First-principles data

Formula, System, Theory, Remark, log10 of the desorption rate constant in s⁻¹ at 200 °C, log10 of the desorption rate constant in s⁻¹ at 300 °C, log10 of the desorption rate constant in s⁻¹ at 400 °C
Ni(CH2CHCH2)Cp adsorbed on Ni(111), -, detailed balance with unit sticking on rev-vdW-DF2, this method missed its lab check on binding energies, 5.5, 7.4, 8.8
AlH2(hfac) adsorbed on Al-terminated θ-CuAl2(001), hfac: hexafluoroacetylacetonate, detailed balance with unit sticking on optB88-vdW//rev-vdW-DF2, the same calculation in rev-vdW-DF2 missed its lab check on binding energies, -11.8, -6.4, -2.6
CH₃CH(CH₃)CHC(CH₃)CH₃/Ru(0001) adsorption system, -, detailed balance with unit sticking on r2SCAN+rVV10//rev-vdW-DF2, the same calculation in rev-vdW-DF2 missed its lab check on binding energies, 0.2, 3.5, 5.8
SiCl3OC(CH3)(CHC(CH3)(O)) adsorbed on Si-terminated MnP-type RhSi(011) (axes b < a < c), -, detailed balance with unit sticking on r2SCAN+rVV10//rev-vdW-DF2, "the same calculation in rev-vdW-DF2 missed its lab check on binding energies; a lower, chelated state may have been missed", -5.8, -1.4, 1.6
"I(ads) on NiAl(110), Al/Ni-terminated", -, detailed balance with unit sticking on rev-vdW-DF2, this method missed its lab check on binding energies, -14.8, -9.8, -6.3
N₂/Rh(211) adsorption system, -, detailed balance with unit sticking on optB88-vdW//rev-vdW-DF2, the same calculation in rev-vdW-DF2 missed its lab check on binding energies, 6.9, 8.2, 9.2
CH₂CHOH/Mo(110) adsorption system, -, detailed balance with unit sticking on RPBE//rev-vdW-DF2, the same calculation in rev-vdW-DF2 missed its lab check on binding energies, 9.3, 10.8, 11.9
CH₃CH₂NHCH₃/Ir(111) adsorption system, -, detailed balance with unit sticking on optB88-vdW//rev-vdW-DF2, the same calculation in rev-vdW-DF2 missed its lab check on binding energies, 1.5, 4.3, 6.2
AlH₃ on the mixed aluminum/iridium-terminated IrAl (110) surface, -, detailed balance with unit sticking on RPBE//rev-vdW-DF2, the same calculation in rev-vdW-DF2 missed its lab check on binding energies; a bond is so stretched that an adsorbate may be little more than its pieces, -17.8, -12.0, -7.9
MoO₂I adsorbed on the Si-terminated (112) surface of tetragonal MoSi₂, -, detailed balance with unit sticking on optB88-vdW//rev-vdW-DF2, the same calculation in rev-vdW-DF2 missed its lab check on binding energies; the surface itself rearranges, -33.2, -24.1, -17.8
Al(CH₂CHCH₂)Cl₂ on the mixed aluminum/cobalt-terminated CoAl (110) surface, -, detailed balance with unit sticking on rev-vdW-DF2, "this method missed its lab check on binding energies; some starts fell apart, so it may be short-lived", -12.3, -6.9, -3.1
CH₃CH₂CH₃ on the mixed nickel/silicon-terminated NiSi (111) surface, -, detailed balance with unit sticking on optB88-vdW//rev-vdW-DF2, the same calculation in rev-vdW-DF2 missed its lab check on binding energies, 11.0, 11.6, 12.0
Al(acac)Cl2 adsorbed on Al/Sc-terminated Al3Sc(111), acac: acetylacetonate, detailed balance with unit sticking on r2SCAN+rVV10//rev-vdW-DF2, the same calculation in rev-vdW-DF2 missed its lab check on binding energies, -1.0, 2.5, 4.9
RhF₆ on the mixed aluminum/rhodium-terminated RhAl (110) surface, -, detailed balance with unit sticking on r2SCAN+rVV10//rev-vdW-DF2, "the same calculation in rev-vdW-DF2 missed its lab check on binding energies; some starts fell apart, so it may be short-lived", -47.8, -36.8, -29.1
NO adsorbed on W(110), -, detailed balance with unit sticking on optB88-vdW//rev-vdW-DF2, "the same calculation in rev-vdW-DF2 missed its lab check on binding energies; some starts fell apart, so it may be short-lived", -22.3, -15.4, -10.7
CH₃CH₂CH₂CH₃ on the Si-terminated C49-TiSi₂(021) surface (a < c < b), -, detailed balance with unit sticking on optB88-vdW//rev-vdW-DF2, the same calculation in rev-vdW-DF2 missed its lab check on binding energies, 11.1, 11.8, 12.2
Co(tmeda)Cl2 adsorbed on Co(0001), tmeda: tetramethylethylenediamine, detailed balance with unit sticking on optB88-vdW//rev-vdW-DF2, "the same calculation in rev-vdW-DF2 missed its lab check on binding energies; a bond is so stretched that an adsorbate may be little more than its pieces; some starts fell apart, so it may be short-lived", -13.1, -7.5, -3.6
O₂ on the Si-terminated IrSi(011) surface (axes b < a < c), -, detailed balance with unit sticking on r2SCAN+rVV10//rev-vdW-DF2, "the same calculation in rev-vdW-DF2 missed its lab check on binding energies; some starts fell apart, so it may be short-lived", -6.0, -2.1, 0.6
Al(CH₃CH(CH₂)CH₃)I2 on the Al-terminated Al₃Ti(110) surface, -, detailed balance with unit sticking on optB88-vdW//rev-vdW-DF2, "the same calculation in rev-vdW-DF2 missed its lab check on binding energies; an adsorbate has partly split; some starts fell apart, so it may be short-lived", -4.3, -0.4, 2.3
ZrI4 adsorbed on Si-terminated ZrSi2(021) (axes c < a < b), -, detailed balance with unit sticking on r2SCAN+rVV10//rev-vdW-DF2, "the same calculation in rev-vdW-DF2 missed its lab check on binding energies; some starts fell apart, so it may be short-lived", -6.6, -2.4, 0.4
SiF₂ surface species on a NbSi₂(101̄2) slab with silicon termination, -, detailed balance with unit sticking on r2SCAN+rVV10//rev-vdW-DF2, the same calculation in rev-vdW-DF2 missed its lab check on binding energies, -5.5, -1.7, 0.9
CH3CHCHC(CH3)O adsorbed on Co/Si-terminated CoSi(100), -, detailed balance with unit sticking on r2SCAN+rVV10//rev-vdW-DF2, the same calculation in rev-vdW-DF2 missed its lab check on binding energies; the slab's lower magnetic state isn't used, -6.3, -1.9, 1.2
Al(CH3CH(CH2)CH3)I2 adsorbed on Al-terminated γ-TiAl(110), -, detailed balance with unit sticking on optB88-vdW//rev-vdW-DF2, "the same calculation in rev-vdW-DF2 missed its lab check on binding energies; some starts fell apart, so it may be short-lived", -2.5, 1.1, 3.6